Simulation summary

| Crystal | Symmetry | Case | Functional | Result |
|---|---|---|---|---|
| tetragonal YScAs | P4/nmm, No. 129 | - | DFT (LDA) | density of states within about 0.2 eV of the Fermi level 0.798 states/eV per atom |
| tetragonal LaYAl2 (110) surface | P4/mmm, No. 123 | thickness t = 5.2 Å | r2SCAN+rVV10 | density of states within about 0.2 eV of the Fermi level 0.722 states/eV per atom |
| CrAl | P4/nmm | - | HSEsol | density of states within about 0.2 eV of the Fermi level 0.289 states/eV per atom; mean Fermi velocity 5.065 10⁵ m/s |
| trigonal Ca2Pd6Sn | P-3m1, No. 164 | - | DFT-PBEsol | density of states within about 0.2 eV of the Fermi level 0.407 states/eV per atom; shear modulus (Hill average) 22.79 GPa; Young's modulus (Hill average) 64.03 GPa; elastic constant C11 165.1 GPa; elastic constant C12 78.82 GPa; elastic constant C13 93.01 GPa |
| tetragonal SrRuSb2 (100) surface | P4/nmm, No. 129 | thickness t = 8.7 Å | v2-sregTM | density of states within about 0.2 eV of the Fermi level 0.896 states/eV per atom |
| cubic RhPtGe (110) surface | F-43m, No. 216 | thickness t = 4.1 Å | DFT (LDA) | density of states within about 0.2 eV of the Fermi level 1.141 states/eV per atom |
| hexagonal Ni3GeTe2 | P63/mmc, No. 194 | freestanding sheet, 1 monolayer | r2SCAN+D3(BJ) | density of states within about 0.2 eV of the Fermi level 0.539 states/eV per atom |
| hexagonal UHg2 (10-10) surface | P6/mmm, No. 191 | thickness t = 17.6 Å | DFT-PBEsol | density of states within about 0.2 eV of the Fermi level 1.762 states/eV per atom; spin polarisation near the Fermi level 58.81 %; largest spin moment on one atom 2.704 μB |